Simulation summary

MoB-type WB(110) surface, 5.6 Å thick film by r²SCAN (remark: doubtful: it includes the strain energy of another functional's geometry) -> specific surface energy 2.74 J/m²
Co(110) surface [Fm3̄m], 12.4 Å thick film by SevenNet-0 (machine-learned potential) -> specific surface energy 2.27 J/m² [experimental value: Co (Fm-3m): mean surface energy = 2.282 J/m² (high temperature, near melting point)]
NiAl [R-3m], (10-10) surface, 5.5 Å film by PET-OMat-S (machine-learned potential) -> specific surface energy 1.55 J/m²
KLuF₄(112̄0) surface [R3̄m], 7.8 Å thick film by GGA-PBEsol -> specific surface energy 0.36 J/m²
TiRuO₄(110) surface [I4₁md], 6.9 Å thick film by r²SCAN (remark: doubtful: it includes the strain energy of another functional's geometry) -> specific surface energy 1.52 J/m²
YNbO₄(010) surface [Imm2], 6.6 Å thick film by GGA-PBE -> specific surface energy 0.68 J/m²
CSi₃(112̄0) surface [P3m1], 6.7 Å thick film by GGA-PBEsol -> specific surface energy 0.80 J/m²
Mg3Au [P63/mmc], (0001) surface, 4.3 Å film by LDA+SOC (remark: doubtful: it includes the strain energy of another functional's geometry) -> specific surface energy 0.97 J/m²
GaAl₂Sb₃(112̄0) surface [P3m1], 4.4 Å thick film by GGA-PBEsol (remark: doubtful: it includes the strain energy of another functional's geometry) -> specific surface energy 0.53 J/m²
CoCu(100) surface [C2/m], 16.2 Å thick film by GGA-PBEsol -> specific surface energy 2.04 J/m²
Pb₂OFCl(110) surface [Cmme], 8.0 Å thick film by SevenNet-l3i5 (machine-learned potential) -> specific surface energy 0.33 J/m²
B27 TiSi(100) surface, 9.8 Å thick film by MACE-MPA-0 (machine-learned potential) -> specific surface energy 2.29 J/m²
SiGeO₄(100) surface [P4̄2₁m], 4.4 Å thick film by rigid-ion Morse (force field) -> specific surface energy 1.19 J/m²
HfSiO4 [I41/amd], (110) surface, 7.0 Å film by MACE-MPA-0 (machine-learned potential) -> specific surface energy 1.23 J/m²
zinc blende TaC(110) surface, 8.4 Å thick film by PET-OMat-S (machine-learned potential) -> specific surface energy 2.04 J/m² [experimental value: TaC (phase not stated): mean surface energy = 1.29 J/m² (1373 K)]
wurtzite MgO [P63mc], (10-10) surface, 8.6 Å film by SevenNet-l3i5 (machine-learned potential) -> specific surface energy 1.23 J/m² [experimental value: MgO (Fm-3m): mean surface energy = 1.04 J/m² (total surface energy, extrapolated to 0 K, heat of solution)]
Pt₂GeSi(100) surface [Pmn2₁], 7.3 Å thick film by GGA-PBE -> specific surface energy 1.24 J/m²
W₂Mo(101̄0) surface [P3̄m1], 11.6 Å thick film by SevenNet-0 (machine-learned potential) -> specific surface energy 4.41 J/m²
zinc blende TiC(110) surface [F4̄3m], 6.7 Å thick film by SevenNet-l3i5 (machine-learned potential) -> specific surface energy 1.79 J/m² [experimental value: TiC (Fm-3m): mean surface energy = 1.19 J/m² (face)]
B2 ScAg(110) surface, 7.3 Å thick film by r2SCAN+rVV10 (remark: doubtful: it includes the strain energy of another functional's geometry) -> specific surface energy 1.42 J/m²
PdAu(101̄0) surface [R3̄m], 6.5 Å thick film by revPBE (remark: doubtful: it includes the strain energy of another functional's geometry) -> specific surface energy 1.15 J/m²
HfO₂(100) surface [P4₂/nmc], 7.1 Å thick film by revPBE (remark: doubtful: it includes the strain energy of another functional's geometry) -> specific surface energy 0.77 J/m²
Ti₂MoSi₆(001) surface [C222], 13.0 Å thick film by GGA-PBEsol -> specific surface energy 2.19 J/m²
PdTeSe(112̄0) surface [P3m1], 5.9 Å thick film by r²SCAN -> specific surface energy 0.64 J/m²